Q: What does TPSS give for a freestanding sheet of Mg₂SnBr₆ (C2/m) (layer count 1)?
A: The electron affinity is 3.4 eV.

Task: estimate the LDA result for Hf₃C₂N (Immm) (remark: doubtful: it includes the strain energy of another functional's geometry).
Answer: energy of mixing from HfN and HfC in the Fm-3m structure -59.88 meV/atom

Task: estimate the r²SCAN result for a (010)-oriented ordered Mg₀.₄Cd₀.₂Zn₀.₄Te surface (Imm2) (4.4 Å thick film).
Answer: mean distance to the nearest neighbour 2.653 Å, distance between the film's outermost nuclei 3.335 Å and shortest distance between two atoms 2.560 Å

Q: What does PBEsol give for PbSn₃O₈ (Cmmm)?
A: The volume is 13 Å³ per atom.

Task: estimate the PBE result for a substitutional Ag impurity at the In site in L21 LuAu₂In (1-in-8 replacement) (remark: doubtful).
Answer: substitution energy 0.3 eV

Task: estimate the PBE+D3(BJ) result for a freestanding sheet of tantalum diselenide (TaSe₂) (P6₃/mmc) (3 ML).
Answer: cleavage energy 0.6 J/m²

Task: estimate the r²SCAN result for zinc oxide (ZnO).
Answer: energy of formation -1.7 eV per atom
In the lab, it shows a formation enthalpy of -348.28 kJ/mol (298.15 K).

Task: estimate the PBE result for a (010)-oriented In₂AlP₂As surface (Imm2) (12.4 Å thick film).
Answer: surface energy 0.6 J/m²